r²SCAN gives In1 Sc4 Zn3 in R-3m a DOS(E$_F$) of 0.80 per eV per atom.
r²SCAN predicts that Ca2 Co1 Ge3 Pt4 in P-4m2 has a DOS(E$_F$) of 0.54 per eV per atom.
r²SCAN gives Ge1 Mn3 Sc2 in Ama2 a DOS(E$_F$) of 0.64 per eV per atom.
r²SCAN gives Mn1 Pd8 Te2 in C2/m a DOS(E$_F$) of 0.39 per eV per atom.